Simulation summary

CrMn2Si (P4/mmm) / MACE-MPA-0 (machine-learned potential) (remark: without LO-TO splitting) / highest-frequency Γ mode without LO–TO splitting: 272 cm⁻¹
InGa4AsSb4 (No. 8) / PBEsol (remark: without LO-TO splitting) / highest-frequency Γ mode without LO–TO splitting: 240 cm⁻¹